Computed values

Zn6As3Br2Cl (I212121) was studied in r²SCAN+rVV10, where its E_form equals -0.53 eV/atom.